Computed values

AlB2-type YB2 by DFT-r2SCAN -> mean energy for a set of vacant lattice sites 2.49 eV